Crystal & System & Theory & Remark & Result \\
\hline
H-covered Si(001)-2×1, strained by −1.5% in its plane & neutral Bi atom on Si's site, 2.29 nm² cell & r2SCAN+rVV10 & this method missed its lab check & segregation energy from the ninth atomic layer to the second atomic layer (negative if favourable) -0.23 eV; segregation energy from the ninth atomic layer to the third atomic layer (between the dimer rows) (negative if favourable) -0.13 eV; segregation energy from the ninth atomic layer to the third atomic layer (under a dimer row) (negative if favourable) 0.08 eV; segregation energy from the ninth atomic layer to the fourth atomic layer (between the dimer rows) (negative if favourable) -0.16 eV; segregation energy from the ninth atomic layer to the fourth atomic layer (under a dimer row) (negative if favourable) 0.20 eV; segregation energy from the ninth atomic layer to the sixth atomic layer (negative if favourable) 0.01 eV \\
clean Si(001)-2×1, strained by +3.0% in its plane & neutral Ga atom on Si's site, 2.51 nm² cell & rev-vdW-DF2//r2SCAN+rVV10 & r2SCAN+rVV10 missed its lab check; a bare dimer is flat rather than buckled in some state; a structure isn't fully relaxed; its electronic state is in doubt; on this stretched face a flat dimer may be lower; the reference has a trapped carrier, so it depends on that one's depth & segregation energy from the ninth atomic layer to the second atomic layer (negative if favourable) -0.61 eV; segregation energy from the ninth atomic layer to the sixth atomic layer (negative if favourable) -0.01 eV \\